Computed values

a-Ga-Zn-O (cation ratio Ga:Zn = 1:1), O atom (bonded to 3 Ga and 1 Zn; to 3 Ga without the defect; 2.82 Å from the defect) at interstitial H (charge -1; as H on metal; nearest metals Zn at 1.6 Å, Zn at 2.2 Å, Zn at 2.4 Å, Zn at 2.8 Å and Ga at 2.8 Å) by DFT-r2SCAN (remark: not checked against measurements; a learned potential made the glass; usually not the lowest form at this charge; includes a lasting rearrangement of the glass; without the cell's charged background, about 0.2 eV higher per unit of positive charge; with the core hole its sign may differ) -> initial-state chemical shift of the O 1s binding energy from its mean in the defect-free film 0.47 eV, defect-induced initial-state shift in the O 1s binding energy of the same atom 0.37 eV
a-Ga-Zn-O (cation ratio Ga:Zn = 2:1), Zn atom (with a share of the trapped electrons; neighbours O at 1.90, 1.97 and 2.03 Å; nearest metal Ga at 2.46 Å; 1.51 Å from the defect) at an O vacancy (charge 0; the missing O was bonded to 2 Ga and 1 Zn; nearest metals Zn at 1.5 Å, Ga at 1.6 Å, Ga at 1.8 Å, Ga at 3.1 Å and Ga at 3.3 Å) by HSE06 ΔSCF on r²SCAN geometries (remark: not checked against measurements; a learned potential made the glass) -> Zn 2p binding energy relative to the average for zinc in the defect-free film 0.00 eV
gaseous MoCl5(NCO), name: pentachloro(isocyanato)molybdenum by binary-encounter-Bethe (BEB) theory on G0W0 levels//ωB97X-D3(BJ) (remark: not checked against measurements) -> electron-impact ionisation rate coefficient for Maxwellian electrons at kT = 2 eV 5.1e-16 m³/s, electron-impact ionisation rate coefficient for Maxwellian electrons at kT = 3 eV 4.8e-15 m³/s, electron-impact ionisation rate coefficient for Maxwellian electrons at kT = 5 eV 3.4e-14 m³/s, electron-impact ionisation rate coefficient for Maxwellian electrons at kT = 10 eV 1.8e-13 m³/s
hydroxylated ($\bar{1}$11) surface of monoclinic ZrO$_2$ with 4.5 bridging OH groups per nm², F atom (bonded to Cl) of intact adsorbed ClF3, θ = 0.75 nm⁻² by r²SCAN+rVV10 (remark: at best metastable, as a reacted form is lower) -> F–Cl bond length 1.76 Å, height above the topmost non-hydrogen atom of the adsorbate-free surface 2.7 Å
rhombohedral perovskite LaAlO$_3$, La vacancy (V$_{La}$), M$_{tot}$ = 3 μ_B at q = 0, M$_{tot}$ = 2 μ_B at q = -1 by DD-r²SCAN (remark: the spin is unsure) -> acceptor ionization energy (0/-) 1.02 eV, trap depth E$_c$ − E$_t$ (0/-) 5.22 eV
gaseous Co(C2Me2)(CO)(NO), name: (2-butyne)(carbonyl)(nitrosyl)cobalt by G0W0@ωB97X-D3(BJ)//ωB97X-D3(BJ) (remark: not checked against measurements; spin-contaminated) -> vertical ionization energy from occupied level 19 (counted from the HOMO, degenerate levels as one) 15.1 eV, vertical ionization energy from occupied level 20 (counted from the HOMO, degenerate levels as one) 15.5 eV, vertical ionization energy from occupied level 21 (counted from the HOMO, degenerate levels as one) 15.7 eV, vertical ionization energy from occupied level 22 (counted from the HOMO, degenerate levels as one) 15.9 eV, vertical ionization energy from occupied level 23 (counted from the HOMO, degenerate levels as one) 16.4 eV, vertical ionization energy from occupied level 24 (counted from the HOMO, degenerate levels as one) 16.4 eV
GaN, Mo at an interstitial site (Mo$_{i}$), charge +2, spin 1, about Cs symmetry, nucleus: Ga with 3 N at 1.81 to 2.07 Å, 1 Mo at 2.31 Å and 1 Ga at 2.73 Å, 2.31 Å from the atom with the most spin by DD-PBE0 on HSE06 geometries -> nuclear quadrupole coupling constant (NQCC) of gallium-69 -84.2 MHz, net spin within the atom's Voronoi cell -0.002 electrons
cubic rocksalt (B1) AlN with beryllium and germanium substituting 16.7% and 16.7% of the cations, respectively, unstressed, disorder represented by a single Al$_{32}$Be$_8$Ge$_8$N$_{48}$ quasirandom cell by DFT-PBEsol (remark: the same calculation in r2SCAN+rVV10 missed its lab check) -> energy above the wurtzite phase 401.7 meV per formula unit
hexagonal La2O3 (P-3m1), Fe on La's site, charge +2, spin 7/2, about Cs symmetry, nucleus: La with 8 O at 2.35 to 2.85 Å, 4.2 Å from the atom with the most spin by DFT-HSE06 -> net spin within the atom's Voronoi cell -0.010 electrons, p-orbital spin population in the atom's PAW sphere -0.001 electrons, d-orbital spin population in the atom's PAW sphere -0.004 electrons, f-orbital spin population in the atom's PAW sphere -0.001 electrons
WC (P$\bar{6}$m2), WC prototype, tensile loading in the [0001] direction at fixed hydrostatic pressure P = 8 GPa, other stresses relaxed, stress and strain referenced to equilibrium at P by DFT-r2SCAN (remark: past the first instability in r2SCAN) -> tensile Cauchy stress σ at a strain of 30% 118.9 GPa, tensile Cauchy stress σ at a strain of 32.5% 117.3 GPa, tensile Cauchy stress σ at a strain of 35% 114.5 GPa
wet-chemical oxidation of the Ge-Ge bond in the germanium model cluster GeH(GeH$_3$)(OH)-GeH$_3$ by aqueous H$_2$O$_2$ containing NH$_3$, concerted oxidation pathway, 3 extra explicit waters, 1 mol L⁻¹ pre-associated etchant by PBE0-D3(BJ)/SMD//B3LYP-D4 (remark: this method missed its lab check) -> G$_{rel}$ of the reactant complex (RC) at 25 °C, with the infinitely separated reactants set to zero 15.9 kJ/mol, ΔG‡ relative to separated reactants for 2 Ge-O bonds forming, Ge-Ge bond breaking, O-O bond breaking and H transfer, 25 °C 99.1 kJ/mol, G$_{rel}$ of the product complex (25 °C, reference: infinitely separated reactants) -332.4 kJ/mol
isolated Cr adatom at the A-type step (square microfacet) of Ru(0001) by r²SCAN+rVV10 (remark: this method missed its lab check on barriers; functionals disagree on its spin; the slab's magnetism may be an artefact) -> hopping activation energy on the upper side of the step, on the terrace 0.172 eV, activation energy for adatom hopping along the foot of the step 0.495 eV, step-descent barrier by exchange, from the upper step edge 0.695 eV, Ehrlich–Schwöbel barrier via atomic exchange (saddle-point energy at the step minus that on the terrace) 0.709 eV
orthorhombic MoO$_3$, P at an interstitial site (P$_{i}$) by DFT-HSE06 (remark: a lower state may be missing; the host's gap is unsure; this method missed its lab check) -> trap level E$_t$ − E$_v$ (3+/2+) 1.83 eV, trap depth E$_c$ − E$_t$ (3+/2+) 1.69 eV, trap level E$_t$ − E$_v$ (2+/+) 2.57 eV, trap depth E$_c$ − E$_t$ (2+/+) 0.95 eV, trap level E$_t$ − E$_v$ (+/0) 2.85 eV, donor ionization energy (+/0) 0.67 eV
bixbyite In$_2$O$_3$, complex of In-site Mg and In-site W (Mg$_{In}$–W$_{In}$), ground-state structure at each charge state q by DFT-r2SCAN (remark: not checked against measurements) -> trace of the relaxation volume tensor for q = +2, E$_F$ at the VBM -5.9 Å³, relaxation volume at charge +2, Fermi level at the bottom of the conduction band 4.9 Å³, lower bound over defect orientations of the formation energy change per unit tensile biaxial strain in the (001) plane, charge +2, Fermi level at VBM 51 meV/%, maximum dE_f/dε over defect orientations for biaxial tensile strain in the (001) plane, q = +2, E$_F$ at the VBM 74 meV/%, strain derivative of the defect formation energy for uniaxial stress along [110] (tensile strain positive), charge state +2, E$_F$ at the VBM, minimum over defect orientations 12 meV/%, strain coefficient of the formation energy (tension positive) for uniaxial loading along [110] with free lateral relaxation, most positive over orientations, charge +2, Fermi level at E$_V$ 28 meV/%
interstitial Cl in the subsurface of Al/Co-terminated CoAl(110), most stable subsurface site at depths of 2.15 to 4.3 Å, 1.5 Cl per nm² by RPBE on rescaled rev-vdW-DF2 geometries (remark: the same calculation in rev-vdW-DF2 missed its lab check on pure metals; magnetic, but relaxed without spin) -> energy change on inserting one Cl atom into the solid from gaseous HCl with evolution of ½ H$_2$ gas (negative if energy is released) 7.28 eV, energy relative to the Cl adatom 8.32 eV
α-PbO$_2$-structured TiO$_2$ with 1 Er_Ti and 1 Ta_Ti substitutions in 16 formula units, most stable arrangement identified, P1 cell fully relaxed at 0 GPa by HSE06 on r²SCAN+rVV10 geometries (remark: not checked against measurements; the α-PbO2-type cell's phonons weren't tested; 4f levels left out) -> calculated bandgap 4.35 eV